Calculated properties

formula & system & functional & remark & result \\
\hline
clean amorphous HfO$_2$ & surface O atom (bonded to H and 2 Hf; 0.5 Å below the adsorbate-free surface's top heavy atom) beside reacted HCl (split into Cl (on Hf) and H (on O)), surface coverage 0.84 nm⁻² & r2SCAN ΔSCF on r2SCAN+rVV10 geometries & its lab check passed, but had no case like this; one small patch, and a learned potential made the glass; other products may be lower & core-level O 1s binding energy (from the vacuum level of the adsorbate-free surface, calibrated to one measured line) 537.23 eV; core-level O 1s binding-energy shift (relative to the substrate's own line) 1.63 eV; initial-state part of the O 1s shift (relative to the substrate's own line) 0.51 eV; final-state (screening) part of the O 1s shift (relative to the substrate's own line) 1.12 eV \\
hydroxylated (0001) surface of wurtzite ZnO with 5.6 bridging OH groups per nm² & surface O atom (bonded to 3 Zn, and to In of the adsorbate; 0.1 Å below the adsorbate-free surface's top heavy atom) beside the adsorbed product of the step O-H* + In(acac)3 → O-In(acac)2* + Hacac, surface coverage 0.92 nm⁻² & HSE06 ΔSCF on r2SCAN+rVV10 geometries & its lab check passed, but had no case like this; the slab has an unscreened polarization field; the slab's own field lowers the top's lines by roughly 0.2 eV against the substrate's; the product may have lower forms & core-level O 1s binding energy (from the vacuum level of the adsorbate-free surface, calibrated to one measured line) 532.49 eV; core-level O 1s binding-energy shift (relative to the substrate's own line) -0.63 eV \\
OH-terminated amorphous InGaZnO$_4$ (6.9 OH nm⁻²) & O atom (in C4H13N2OZr; bonded to H and Zr; accepting an H bond from O) of the adsorbed product of the step O-Zr(NMe2)3* + H2O → O-Zr(NMe2)2(OH)* + HNMe2 (earlier: Zr(NMe2)4 binds at O-H and loses NMe2 as HNMe2), surface coverage 0.86 nm⁻² & r2SCAN ΔSCF on r2SCAN+rVV10 geometries & its lab check passed, but had no case like this; one small patch, and a learned potential made the glass; the surface is metastable, as it has a lower form; the product may have lower forms & core-level O 1s binding energy (from the vacuum level of the adsorbate-free surface, calibrated to one measured line) 536.02 eV; core-level O 1s binding-energy shift (relative to the substrate's own line) 1.47 eV; initial-state part of the O 1s shift (relative to the substrate's own line) 0.22 eV; final-state (screening) part of the O 1s shift (relative to the substrate's own line) 1.25 eV \\
bare TiN(100) & O atom (bonded to C, and to Ti of the surface) of intact adsorbed HCHO, coverage 0.86 per nm² & r2SCAN ΔSCF on r2SCAN+rVV10 geometries & its lab check passed, but had no case like this & core-level O 1s binding energy (from the Fermi level, calibrated to one measured line) 530.54 eV \\